substitutional Sb on a threefold-coordinated C site with three Si neighbors near the 4H-SiC/SiO2 interface (polar faces), d = 1.0 Å into 4H-SiC, interface 2: SiO2/C-face 4H-SiC(000-1) by hybrid DFT (HSE06) (remark: one site in one model; its depth differs with its charge; this method missed its lab check) -> transition level above valence band of 4H-SiC (+1/0) 0.53 eV